DFT results

- Sr2GdO4 (100) surface in #55, 9.2 Å film: HSE (remark: doubtful: the cells may be in different spin or electronic states, so their differences needn't come from the stated change) CBM depth below vacuum 4.88 eV
- A-type Y2O3 (10-11) surface, 16.6 Å film: r²SCAN+D3(BJ) CBM depth below vacuum 1.05 eV; vs measured: Y2O3 (Ia-3): electron affinity 1.84 eV
- In5N2AsSb2 (010) surface in #8, 8.0 Å film: r²SCAN CBM depth below vacuum 4.32 eV
- Cd3S2Se (010) surface in #43, 18.8 Å film: HSE CBM depth below vacuum 4.33 eV